First-principles data

1. CaNb2Ru3 (No. 123): PET-OMat-S (machine-learned potential) Hill shear modulus 66.81 GPa, polycrystalline Young's modulus (Hill) 174.8 GPa, C11 277.0 GPa, C12 105.8 GPa, C13 91.60 GPa, C33 243.1 GPa
2. Ga3AlBAs5 (No. 44): PET-MAD-S 1.6 (machine-learned potential) Hill shear modulus 50.44 GPa, polycrystalline Young's modulus (Hill) 123.3 GPa, ν_VRH 0.223, empirically estimated Vickers hardness 7.617 GPa, polycrystalline longitudinal elastic wave velocity v_l 5.342 km s⁻¹, polycrystalline transverse sound velocity 3.192 km s⁻¹
3. Ni5Ag (No. 123): EAM (force field) Hill shear modulus 52.91 GPa, polycrystalline Young's modulus (Hill) 140.1 GPa, C11 227.9 GPa, C12 61.09 GPa, C13 111.7 GPa, C33 166.1 GPa
4. Na4SeS3 (No. 156): GGA-PBEsol Hill shear modulus 14.27 GPa, polycrystalline Young's modulus (Hill) 36.22 GPa, ω_max(Γ) of the simulation cell 433.6 cm-1, ΔE_mix vs. P63/mmc NaSe and P63/mmc NaS 6.414 meV/atom, ν_VRH 0.269, polycrystalline longitudinal elastic wave velocity v_l 4.275 km s⁻¹
5. Ga5N4P (No. 44): GFN1-xTB (tight binding) Hill shear modulus 47.00 GPa, polycrystalline Young's modulus (Hill) 119.0 GPa, ν_VRH 0.266, empirically estimated Vickers hardness 7.097 GPa, polycrystalline longitudinal elastic wave velocity v_l 5.478 km s⁻¹, polycrystalline transverse sound velocity 3.094 km s⁻¹
6. Li2CaSi (No. 216): PET-OMat-S (machine-learned potential) Hill shear modulus 11.42 GPa, polycrystalline Young's modulus (Hill) 30.92 GPa, C11 50.63 GPa, C12 27.41 GPa, C44 11.30 GPa, ν_VRH 0.353
7. VMo2Co9 (No. 164): SevenNet-l3i5 (machine-learned potential) Hill shear modulus 110.2 GPa, polycrystalline Young's modulus (Hill) 291.7 GPa, ω_max(Γ) of the simulation cell 314.1 cm-1, ΔE_mix vs. Pm-3m VCo3 and Pm-3m MoCo3 4.158 meV/atom, ν_VRH 0.324, polycrystalline longitudinal elastic wave velocity v_l 6.702 km s⁻¹
8. NaGaSe2 (No. 166): PET-OMAD-S (machine-learned potential) Hill shear modulus 24.30 GPa, polycrystalline Young's modulus (Hill) 61.96 GPa, C11 87.27 GPa, C12 42.57 GPa, C13 21.53 GPa, C33 73.44 GPa